With PBEsol, we obtain for tetragonal NaLiHgTe2 (space group P-4m2) a conduction-band effective mass of 0.06 mₑ. With rev-vdW-DF2, we obtain for rhombohedral Pb3HgTe4 (space group R3m) a conduction-band effective mass of 0.10 mₑ. Calculations on PbF2 (space group P212121) with PBEsol yield a conduction-band effective mass of 0.72 mₑ. Calculations on trigonal MgCdZn4O6 (space group P3m1) with PBEsol yield a conduction-band effective mass of 0.15 mₑ. Calculations on LiNbO3-type ZnGeO3 ((10-10) in-plane biaxial strain of +2%, no out-of-plane cell relaxation) with LDA yield a conduction-band effective mass of 0.21 mₑ. Calculations on Mg2TiO4 (space group Fd-3m) (on the lattice of Mg2SiO4) with PBE yield a conduction-band effective mass of 2.15 mₑ. With PBEsol+D3, we obtain for tetragonal ZnSnO2 (space group P4mm) (remark: doubtful) a conduction-band effective mass of 0.32 mₑ. Calculations on Ga3AlO6 (space group R3) (+1.6% biaxial strain in the (0001) plane, other dimensions held) with r2SCAN yield a conduction-band effective mass of 0.28 mₑ.